| formula | space group | system | functional | total spin magnetic moment of the cell [Bohr magnetons] |
|---|---|---|---|---|
| cubic CaSiO3 perovskite | Pm-3m | W substituting for Si, 1 in 8 | DFT (PBEsol) | 2 |